r²SCAN+rVV10 gives KTcH2Br8 (P-1) a ⟨V_Bader⟩(K) of 22.0 Å3, a ⟨V_Bader⟩(Tc) of 13.7 Å3, a ⟨V_Bader⟩(H) of 4.9 Å3 and a ⟨V_Bader⟩(Br) of 37.8 Å3.
r2SCAN predicts that Ca4Au5Si2 (P2/m) has a ⟨V_Bader⟩(Ca) of 13.7 Å3, a ⟨V_Bader⟩(Au) of 29.4 Å3 and a ⟨V_Bader⟩(Si) of 21.8 Å3.
r²SCAN+rVV10 predicts that Sn(SO4)2·2H2O (P21/c) has a ⟨V_Bader⟩(Sn) of 9.7 Å3, a ⟨V_Bader⟩(H) of 1.3 Å3, a ⟨V_Bader⟩(S) of 3.5 Å3 and a ⟨V_Bader⟩(O) of 15.7 Å3.
r2SCAN predicts that Nb2AuAl (I4/mmm) has a ⟨V_Bader⟩(Nb) of 15.7 Å3, a ⟨V_Bader⟩(Au) of 24.8 Å3 and a ⟨V_Bader⟩(Al) of 11.1 Å3.
r²SCAN+rVV10 gives Pb3Te2I2 (C2/m) a ⟨V_Bader⟩(Pb) of 27.8 Å3, a ⟨V_Bader⟩(Te) of 43.9 Å3 and a ⟨V_Bader⟩(I) of 48.9 Å3.
r2SCAN predicts that Hf2GaAl (Amm2) has a ⟨V_Bader⟩(Hf) of 17.1 Å3, a ⟨V_Bader⟩(Ga) of 22.8 Å3 and a ⟨V_Bader⟩(Al) of 16.9 Å3.
r2SCAN gives La2Zn3In (Fmmm) a ⟨V_Bader⟩(La) of 24.5 Å3, a ⟨V_Bader⟩(Zn) of 22.8 Å3 and a ⟨V_Bader⟩(In) of 30.4 Å3.
r2SCAN gives MgRuSn (Fdd2) a ⟨V_Bader⟩(Mg) of 5.3 Å3, a ⟨V_Bader⟩(Ru) of 23.6 Å3 and a ⟨V_Bader⟩(Sn) of 22.0 Å3.